| crystal | system | functional | remark | initial-state average ICOHP of the back bonds to Ge left unbroken, for surface Ge that gains 1 added H neighbours [eV] | average back-bond ICOHP to Ge after surface modification (unbroken bonds, surface Ge with 1 added H) [eV] |
|---|---|---|---|---|---|
| initially clean Ge(100)-p(2×2) with buckled dimers after adsorption of 6.3 HCl molecules per nm² | 1.28 nm² slab cell | r2SCAN+rVV10 | a rebuilt layer, which a real surface needn't reach; from a provisional projection | -4.71 | -5.29 |